DFT results

non-crystalline Al$_2$O$_3$ layer over a non-crystalline InGa$_3$Zn$_2$O$_8$ underlayer, O atom (bonded to 3 Al at 1.79 to 1.86 Å; 1.2 Å into the amorphous Al2O3 from the interface) in a stack by PBEsol ΔSCF on HSE06 geometries (remark: atoms' shifts narrowly missed their lab check; one small model of the interface; includes this model's interface dipole) => core-level O 1s binding-energy shift (relative to the mean line inside the amorphous InGa3Zn2O8) 0.44 eV, initial-state part of the O 1s shift (relative to the mean line inside the amorphous InGa3Zn2O8) -0.63 eV, final-state (screening) part of the O 1s shift (relative to the mean line inside the amorphous InGa3Zn2O8) 1.07 eV
non-crystalline ZrO$_2$ layer over a non-crystalline Al$_2$O$_3$ underlayer, O atom (bonded to 3 Al at 1.78 to 1.84 Å; 3.4 Å from the defect's centre; 4.6 Å into the amorphous Al2O3 from the interface) at an O vacancy (charge +2; 5.2 Å into the amorphous Al2O3 from the interface) in a stack by HSE06 ΔSCF (remark: atoms' shifts narrowly missed their lab check; one small model of the interface; includes a wider rearrangement of the stack) => core-level O 1s binding-energy shift (relative to the same atom without the defect) 1.76 eV